Computed values

MoOBr* on Mo(110) | rev-vdW-DF2 (remark: this method missed its lab check on binding energies) | harmonic free energy of adsorption at 10 Pa and 200 °C -4.63 eV | harmonic free energy of adsorption at 10 Pa and 300 °C -4.33 eV | harmonic free energy of adsorption at 10 Pa and 400 °C -4.03 eV